First-principles data

Formula, Space group, Functional, G [GPa], Young modulus [GPa]
TbNbRu2, Fm-3m, r2SCAN, 65, 173